Compound; Symmetry; Case; Method; Remark; ΔEf [eV]
TiNbW2N4; No. 38; neutral missing W atom (VW) (site 2 of 2), 24-atom cell, from the pure elements; r2SCAN+SOC; doubtful: it includes the strain energy of another functional's geometry; 0.30
La2Ag3CuSn4; No. 115; neutral missing Sn atom (VSn) (site 2 of 3), 30-atom cell, from the pure elements; r2SCAN meta-GGA; doubtful: it includes the strain energy of another functional's geometry; 0.70
Ba3Ir4In4; No. 121; neutral Ir-on-In antisite (IrIn), 33-atom cell, from the pure elements; DFT (PBEsol); -; 1.03
VPtGa; I4mm; neutral Ga vacancy, 27-atom cell, from the pure elements; PET-MAD-S 1.6 (machine-learned potential); -; 1.66
Hf2ZrN2; No. 160; neutral missing Hf atom (VHf) (site 1 of 2), 35-atom cell, from the pure elements; DFT (PBEsol); -; 3.30
WMo3Se6Te2; Imm2; neutral W-on-Te antisite, 24-atom cell, from the pure elements; HSE06 hybrid DFT; doubtful: it includes the strain energy of another functional's geometry; 5.27
TiRu3Al2; No. 123; neutral Ti-on-Al antisite (TiAl), 24-atom cell, from the pure elements; SevenNet-0 (machine-learned potential); -; -0.57
ferrous dititanate; No. 2; neutral missing O atom (VO) (next to 1 Fe and 3 Ti), 32-atom cell, from the pure elements; r2SCAN meta-GGA; -; 5.33
Sn3Si5C3Ge5; No. 6; neutral C-on-Ge antisite (CGe) (site 2 of 5), 32-atom cell, from the pure elements; PET-MAD-S 1.6 (machine-learned potential); -; 1.69
Cd7SnS2Se6; No. 1; neutral missing S atom (VS) (next to 4 Cd and 2 Sn), 32-atom cell, from the pure elements; r2SCAN+D3(BJ)-ATM; doubtful: it includes the strain energy of another functional's geometry; 2.64
YbZn2As2; No. 164; neutral missing Yb atom (VYb), 30-atom cell, from the pure elements; vdW-DF-cx; doubtful: it includes the strain energy of another functional's geometry; 4.26
CsRbSn2O3; R-3m; neutral Rb vacancy, 28-atom cell, from the pure elements; r2SCAN meta-GGA; -; 2.84
HfTa2C2; No. 71; neutral missing Ta atom (VTa), 35-atom cell, from the pure elements; HSE06 hybrid DFT; doubtful: it includes the strain energy of another functional's geometry; 5.11
Ta2Rh5Ni; No. 55; neutral missing Rh atom (VRh) (site 3 of 3), 32-atom cell, from the pure elements; MACE-MPA-0 (machine-learned potential); -; 2.71
GeSi5; No. 186; neutral Si-on-Ge antisite (SiGe), 48-atom cell, Ge-rich; SCAN; doubtful: it includes the strain energy of another functional's geometry; -0.12
ZrTi3Zn8; No. 156; neutral missing Zn atom (VZn) (site 1 of 4), 36-atom cell, from the pure elements; DFT (PBEsol); -; 1.80